Calculated properties

InNiF6 in No. 148, +3% strain applied along the [0001] axis; PET-OMat-S (machine-learned potential); strain energy: 2.185 meV per atom; uniaxial tensile stress (negative in compression): 1.813 GPa
BaZn3Si in No. 107; PET-MAD-S 1.6 (machine-learned potential); B0: 55 GPa
TlCu3O2 in No. 3; r²SCAN; lattice constant a: 4.394 Å; length of lattice vector b: 4.331 Å; cell length c: 10.32 Å; mass density: 7.342 g cm⁻³; average distance from each atom to its closest neighbor: 1.947 Å; interaxial angle β in the conventional cell: 100.6 deg
Sr2ZnCdO2S2 in No. 8; r²SCAN; directionally averaged hole effective mass (harmonic mean): 0.584 m0